DFT results

At the r²SCAN level, F5NaOPuRb2 (space group #107) shows an electron density of states mass of 20 m_e, an effective density of conduction states at 300 K of 2.2e+21 per cm³, a distance to the next conduction band of its spin of 0.20 eV, a distance to the conduction bottom of the other spin of 1.27 eV, a hole density of states mass of 29 m_e and an effective density of valence states at 300 K of 3.8e+21 per cm³. According to r²SCAN, Cs2Cu2K4O5 (space group #12) has an electron density of states mass of 16 m_e, an effective density of conduction states at 300 K of 1.6e+21 per cm³, a distance to the next conduction band of its spin of 1.27 eV, a hole mass of 14 m_e, a hole density of states mass of 16 m_e and an effective density of valence states at 300 K of 1.7e+21 per cm³. According to r2SCAN+rVV10, PuRb4S12U3 (space group #229) has an electron density of states mass of 9.6 m_e, an effective density of conduction states at 300 K of 7.4e+20 per cm³, a distance to the next conduction band of its spin of 0.00 eV, a hole mass of 0.81 m_e, a hole density of states mass of 3.1 m_e and an effective density of valence states at 300 K of 1.4e+20 per cm³. According to r²SCAN, IrO6Sr4 (space group #167) has an electron density of states mass of 4.8 m_e, an effective density of conduction states at 300 K of 2.6e+20 per cm³, a distance to the next conduction band of its spin of 0.00 eV, a distance to the conduction bottom of the other spin of 2.57 eV, a hole mass of 2.3 m_e and a hole density of states mass of 2.5 m_e. At the r2SCAN+U level, Ba2CrO6Sn (space group #139) shows an electron density of states mass of 4.4 m_e, an effective density of conduction states at 300 K of 2.3e+20 per cm³, a distance to the next conduction band of its spin of 0.00 eV, a hole mass of 9.9 m_e, a hole density of states mass of 9.2 m_e and an effective density of valence states at 300 K of 7e+20 per cm³. According to r²SCAN, BeO6P2 (space group #20) has an electron density of states mass of 0.58 m_e, an effective density of conduction states at 300 K of 1.1e+19 per cm³, a distance to the next conduction band of 1.48 eV, a hole mass of 4.0 m_e, a hole density of states mass of 3.3 m_e and an effective density of valence states at 300 K of 1.5e+20 per cm³. According to r2SCAN+rVV10, C2H4F2O6Pb2S2 (space group #15) has an electron density of states mass of 6.2 m_e, an effective density of conduction states at 300 K of 3.9e+20 per cm³, a distance to the next conduction band of 0.00 eV, a hole mass of 2.9 m_e, a hole density of states mass of 4.2 m_e and an effective density of valence states at 300 K of 2.1e+20 per cm³. According to r²SCAN, BeH6Rb4 (space group #8) has an electron density of states mass of 3.6 m_e, an effective density of conduction states at 300 K of 1.7e+20 per cm³, a distance to the next conduction band of 0.59 eV, a hole mass of 3.7 m_e, a hole density of states mass of 5.7 m_e and an effective density of valence states at 300 K of 3.4e+20 per cm³. According to r²SCAN, perovskite O3ScSm has an electron density of states mass of 3.3 m_e, an effective density of conduction states at 300 K of 1.5e+20 per cm³, a distance to the next conduction band of 0.01 eV, a hole mass of 1.9 m_e, a hole density of states mass of 2.6 m_e and an effective density of valence states at 300 K of 1.1e+20 per cm³. According to r2SCAN+U, O10P3V2 (space group #11) has an electron density of states mass of 11 m_e, an effective density of conduction states at 300 K of 9.4e+20 per cm³, a distance to the next conduction band of its spin of 1.88 eV, a hole mass of 6.6 m_e, a hole density of states mass of 7.1 m_e and an effective density of valence states at 300 K of 4.7e+20 per cm³. According to r2SCAN+rVV10, BiCl6KPd (space group #149) has an electron density of states mass of 8.4 m_e, an effective density of conduction states at 300 K of 6.1e+20 per cm³, a distance to the next conduction band of its spin of 0.00 eV, a hole mass of 18 m_e, a hole density of states mass of 13 m_e and an effective density of valence states at 300 K of 1.2e+21 per cm³. According to r2SCAN+rVV10, Cl6KLiTe (space group #149) has an electron density of states mass of 2.7 m_e, an effective density of conduction states at 300 K of 1.1e+20 per cm³, a distance to the next conduction band of 0.23 eV, a hole mass of 13 m_e, a hole density of states mass of 19 m_e and an effective density of valence states at 300 K of 2e+21 per cm³. According to r²SCAN, EuGa2As2O7 (space group R32) has an electron density of states mass of 3.6 m_e, an effective density of conduction states at 300 K of 1.7e+20 per cm³, a distance to the next conduction band of its spin of 0.77 eV, a distance to the conduction bottom of the other spin of 0.05 eV and a distance to the next valence band of its spin of 0.00 eV. According to r2SCAN+U, β-NaFeO2-type FeLiO2 has an electron density of states mass of 17 m_e, an effective density of conduction states at 300 K of 1.8e+21 per cm³, a distance to the next conduction band of its spin of 0.00 eV, a hole mass of 3.7 m_e, a hole density of states mass of 4.0 m_e and an effective density of valence states at 300 K of 2e+20 per cm³. According to r²SCAN, Al2O12Se3 (space group #148) has an electron density of states mass of 0.62 m_e, an effective density of conduction states at 300 K of 1.2e+19 per cm³, a distance to the next conduction band of 1.24 eV, a hole mass of 12 m_e, a hole density of states mass of 18 m_e and an effective density of valence states at 300 K of 2e+21 per cm³. At the r2SCAN+U level, F6MnPa (space group #148) shows an electron density of states mass of 6.0 m_e, an effective density of conduction states at 300 K of 3.7e+20 per cm³, a distance to the next conduction band of its spin of 0.06 eV, a distance to the conduction bottom of the other spin of 0.15 eV, a hole density of states mass of 35 m_e and an effective density of valence states at 300 K of 5.2e+21 per cm³. According to r2SCAN+rVV10, As4CeNpSr2 (space group #10) has an electron density of states mass of 16 m_e, an effective density of conduction states at 300 K of 1.6e+21 per cm³, a distance to the next conduction band of its spin of 0.00 eV, a hole mass of 1.1 m_e, a hole density of states mass of 1.0 m_e and an effective density of valence states at 300 K of 2.7e+19 per cm³. According to r²SCAN, AcH6NaRu (space group #156) has an electron density of states mass of 1.1 m_e, an effective density of conduction states at 300 K of 2.9e+19 per cm³, a distance to the next conduction band of 1.73 eV, a hole mass of 5.2 m_e, a hole density of states mass of 13 m_e and an effective density of valence states at 300 K of 1.2e+21 per cm³. At the r²SCAN level, Ca2LiN3Si (space group #14) shows an electron density of states mass of 3.2 m_e, an effective density of conduction states at 300 K of 1.4e+20 per cm³, a distance to the next conduction band of 0.14 eV, a hole mass of 4.6 m_e, a hole density of states mass of 9.3 m_e and an effective density of valence states at 300 K of 7.1e+20 per cm³. According to r²SCAN, NdClF2 (space group Cmcm) has an electron density of states mass of 1.0 m_e, an effective density of conduction states at 300 K of 2.5e+19 per cm³, a distance to the next conduction band of 0.41 eV, a hole mass of 2.6 m_e, a hole density of states mass of 8.9 m_e and an effective density of valence states at 300 K of 6.7e+20 per cm³. According to r2SCAN+rVV10, C28H22N8O6 (space group #2) has an electron density of states mass of 11 m_e, an effective density of conduction states at 300 K of 9e+20 per cm³, a distance to the next conduction band of 0.03 eV, a hole density of states mass of 19 m_e, an effective density of valence states at 300 K of 2.1e+21 per cm³ and a distance to the next valence band of 0.00 eV. At the r2SCAN+rVV10 level, Cl5K2Pu (space group #62) shows an electron density of states mass of 8.8 m_e, an effective density of conduction states at 300 K of 6.6e+20 per cm³, a distance to the next conduction band of its spin of 0.00 eV, a distance to the conduction bottom of the other spin of 1.61 eV, a hole density of states mass of 23 m_e and an effective density of valence states at 300 K of 2.8e+21 per cm³. According to r2SCAN+rVV10, S6Sb3Y (space group #11) has an electron density of states mass of 1.1 m_e, an effective density of conduction states at 300 K of 2.9e+19 per cm³, a distance to the next conduction band of 0.40 eV, a hole mass of 1.1 m_e, a hole density of states mass of 1.6 m_e and an effective density of valence states at 300 K of 5.3e+19 per cm³. According to r2SCAN+rVV10, Cl7Pu2Rb (space group #65) has an electron density of states mass of 7.1 m_e, an effective density of conduction states at 300 K of 4.7e+20 per cm³, a distance to the next conduction band of its spin of 0.04 eV, a hole density of states mass of 22 m_e, an effective density of valence states at 300 K of 2.5e+21 per cm³ and a distance to the next valence band of its spin of 0.00 eV. According to r2SCAN+U, Ca2O6ScW (space group #14) has an electron density of states mass of 1.6 m_e, an effective density of conduction states at 300 K of 5e+19 per cm³, a distance to the next conduction band of its spin of 0.00 eV, a distance to the conduction bottom of the other spin of 0.35 eV, a hole mass of 3.0 m_e and a hole density of states mass of 2.1 m_e. At the r²SCAN level, Rb2(H6TeO6)(SO4) (space group P21/c) shows an electron density of states mass of 0.87 m_e, an effective density of conduction states at 300 K of 2.1e+19 per cm³, a distance to the next conduction band of 0.28 eV, a hole density of states mass of 32 m_e, an effective density of valence states at 300 K of 4.6e+21 per cm³ and a distance to the next valence band of 0.00 eV. At the r²SCAN level, Na2LaAtO6 (space group R-3) shows an electron density of states mass of 1.7 m_e, an effective density of conduction states at 300 K of 5.7e+19 per cm³, a distance to the next conduction band of 4.07 eV, a hole mass of 3.1 m_e, a hole density of states mass of 7.1 m_e and an effective density of valence states at 300 K of 4.8e+20 per cm³. According to r2SCAN+rVV10, Cs3DyS6Y2 (space group #12) has an electron density of states mass of 1.2 m_e, an effective density of conduction states at 300 K of 3.2e+19 per cm³, a distance to the next conduction band of 0.57 eV, a hole mass of 1.0 m_e, a hole density of states mass of 1.9 m_e and an effective density of valence states at 300 K of 6.8e+19 per cm³. According to r²SCAN, Ba7F8In2Se6 (space group #12) has an electron density of states mass of 0.59 m_e, an effective density of conduction states at 300 K of 1.1e+19 per cm³, a distance to the next conduction band of 0.47 eV, a hole mass of 1.5 m_e, a hole density of states mass of 2.5 m_e and an effective density of valence states at 300 K of 1e+20 per cm³. According to r²SCAN, BaLiN3Np (space group #63) has an electron density of states mass of 5.3 m_e, an effective density of conduction states at 300 K of 3.1e+20 per cm³, a distance to the next conduction band of its spin of 0.06 eV, a hole mass of 2.8 m_e, a hole density of states mass of 2.5 m_e and an effective density of valence states at 300 K of 9.8e+19 per cm³. According to r²SCAN, Cu3PS4 (space group Pmn21) has an electron density of states mass of 1.9 m_e, an effective density of conduction states at 300 K of 6.6e+19 per cm³, a distance to the next conduction band of 0.00 eV, a hole mass of 1.1 m_e, a hole density of states mass of 1.4 m_e and an effective density of valence states at 300 K of 4.2e+19 per cm³. At the r2SCAN+U level, Mn3SnO6 (space group Pc) shows an electron density of states mass of 2.1 m_e, an effective density of conduction states at 300 K of 7.9e+19 per cm³, a distance to the next conduction band of its spin of 0.53 eV, a hole mass of 6.0 m_e, a hole density of states mass of 7.6 m_e and an effective density of valence states at 300 K of 5.3e+20 per cm³.